Simulation summary

| crystal | space group | functional | remark | result |
|---|---|---|---|---|
| CdBi$_{2}$PbO$_{6}$ (cadmium bismuth lead oxide) | R3, No. 146 | PBEsol | doubtful | orientationally averaged effective hole mass (harmonic average) 2.970 m_e |
| KBaGaO3 | C2/m | PBEsol | doubtful | orientationally averaged effective hole mass (harmonic average) 1.477 m_e |
| YCuSTe | R$\bar{3}$m, No. 166 | r2SCAN+D3(BJ) | - | orientationally averaged effective hole mass (harmonic average) 0.580 m_e |
| La2TlO4F | C2/m | PBEsol | - | orientationally averaged effective hole mass (harmonic average) 1.758 m_e; modulus of rigidity (Hill average) 48.12 GPa; E$_{VRH}$ 127.4 GPa; isotropic Poisson ratio (VRH) 0.324; polycrystalline longitudinal sound velocity 4.778 km/s |
| I$_{4}$BrCl | C2, No. 5 | optB86b-vdW | - | orientationally averaged effective hole mass (harmonic average) 0.691 m_e |
| TiSiC2 | P3m1 | GLLB-SC | - | orientationally averaged effective hole mass (harmonic average) 0.572 m_e |
| SrBe$_{2}$P$_{2}$ (strontium beryllium phosphide) | I4/mmm, No. 139 | WC | - | orientationally averaged effective hole mass (harmonic average) 0.207 m_e |
| Hf$_{2}$Cl$_{4}$IBr$_{3}$ | P1, No. 1 | rVV10 | doubtful | orientationally averaged effective hole mass (harmonic average) 2.051 m_e |
| AlGa2P2Sb | Cm | LDA | doubtful | orientationally averaged effective hole mass (harmonic average) 0.224 m_e |
| BaTi$_{2}$O$_{5}$ (barium titanium oxide) | Pmmn, No. 59 | r²SCAN | - | orientationally averaged effective hole mass (harmonic average) 2.030 m_e |
| BaMgAsBr | P4/nmm, No. 129 | vdW-DF2 | - | orientationally averaged effective hole mass (harmonic average) 1.100 m_e; modulus of rigidity (Hill average) 12.37 GPa; E$_{VRH}$ 32.48 GPa; single-crystal elastic constant C11 46.36 GPa; single-crystal elastic constant C12 25.80 GPa |
| RbK2InCl4 | P2/m | MVS | doubtful | orientationally averaged effective hole mass (harmonic average) 3.334 m_e |